compound, system, theory, remark, isotropic ¹⁷O hyperfine coupling [MHz], principal ¹⁷O hyperfine value (smallest in size) [MHz], principal ¹⁷O hyperfine value (middle in size) [MHz], principal ¹⁷O hyperfine value (largest in size) [MHz]
amorphous In-Ga oxide (In:Ga = 1:2), "O atom (neighbours Ga at 1.87 Å (which has 4 O), Ga at 1.89 Å (3 O), Ga at 1.92 Å (5 O); 3.05 Å from the defect) at an O vacancy with one H 2.5 Å away (charge 0; as H on metal; the missing O was bonded to 1 In and 3 Ga; the metals nearest to the vacant site are Ga at 1.8 Å, Ga at 2.0 Å, Ga at 2.3 Å, In at 2.6 Å and Ga at 3.2 Å)", HSE06 on r²SCAN geometries, not checked against measurements; a learned potential made the glass; this form is never the stable one in HSE06, -42.1, -33.6, -34.0, -58.7